Crystal, Symmetry, System, experiment, Method, Calculated band gap [eV]
hexagonal Ag₂O, No. 164, -, Ag2O (Pn-3m): band gap = 1.2 eV, revPBE+D3(BJ), 0.00
MoNbSe₄, No. 187, at 2 gigapascals, -, DFT-PBEsol, 0.00
YLuTa2O8, C2, +3% uniaxial strain along [010], -, PBE0@PBE, 6.72
InGaPAs, No. 156, -2.4% biaxial (0001) strain at constant perpendicular cell length, -, HSE03, 0.67